First-principles data

r²SCAN predicts that interstitial H in CrB-type ScSi in Cmcm has a binding energy of one added H atom of 0.19 eV, a volume that one added H atom takes up of 0.1 Å³ and a change of the cell's net moment with one H atom added of 0.00 μB.
r²SCAN+rVV10 predicts that the hydrogen interstitial in tetragonal CaIn<sub>2</sub>Bi in P4/mmm has a binding energy of one added H atom of -0.50 eV, a volume that one added H atom takes up of 5.8 Å³ and a change of the cell's net moment with one H atom added of 0.00 μB.
r²SCAN gives the hydrogen interstitial in trigonal ScHf<sub>3</sub>N<sub>2</sub> in P-3m1 a binding energy of one added H atom of 1.19 eV, a volume that one added H atom takes up of 0.5 Å³ and a change of the cell's net moment with one H atom added of 1.83 μB.
r²SCAN gives the hydrogen interstitial in rhombohedral Zr<sub>3</sub>NbC<sub>4</sub> in R-3m a binding energy of one added H atom of -0.77 eV, a volume that one added H atom takes up of 2.5 Å³ and a change of the cell's net moment with one H atom added of 0.00 μB.
r²SCAN gives interstitial H in Zr4InN2 in Cmcm a binding energy of one added H atom of 0.72 eV, a volume that one added H atom takes up of 1.2 Å³ and a change of the cell's net moment with one H atom added of 0.00 μB.
r²SCAN gives the hydrogen interstitial in hexagonal TiAs in P6<sub>3</sub>/mmc a binding energy of one added H atom of -0.89 eV, a volume that one added H atom takes up of 2.2 Å³ and a change of the cell's net moment with one H atom added of 0.00 μB.
r²SCAN predicts that the hydrogen interstitial in hexagonal Sr<sub>2</sub>Pt<sub>3</sub>In<sub>4</sub> in P-62m has a binding energy of one added H atom of 0.02 eV, a volume that one added H atom takes up of 2.4 Å³ and a change of the cell's net moment with one H atom added of 0.00 μB.
GGA-PBEsol predicts that the hydrogen interstitial in tetragonal Hf<sub>3</sub>Ge<sub>2</sub> in P4/mbm has a binding energy of one added H atom of 0.94 eV, a volume that one added H atom takes up of 0.9 Å³ and a change of the cell's net moment with one H atom added of 0.00 μB.
r²SCAN gives a H interstitial (Hᵢ) in URu₂Pt in P4/mmm a binding energy of one added H atom of -0.38 eV, a volume that one added H atom takes up of 3.5 Å³ and a change of the cell's net moment with one H atom added of 0.00 μB.
r²SCAN predicts that the hydrogen interstitial in triclinic Pt<sub>13</sub>B<sub>2</sub> in P-1 has a binding energy of one added H atom of -0.08 eV, a volume that one added H atom takes up of 3.4 Å³ and a change of the cell's net moment with one H atom added of 0.00 μB.
SCAN predicts that the hydrogen interstitial in monoclinic CaAl<sub>2</sub>O<sub>4</sub> in P2<sub>1</sub>/c has a binding energy of one added H atom of -2.34 eV, a volume that one added H atom takes up of 1.2 Å³ and a change of the cell's net moment with one H atom added of 1 μB.
r²SCAN predicts that the hydrogen interstitial in monoclinic Hf<sub>3</sub>C<sub>2</sub>O in C2/m has a binding energy of one added H atom of -0.46 eV, a volume that one added H atom takes up of 3.5 Å³ and a change of the cell's net moment with one H atom added of 0.00 μB.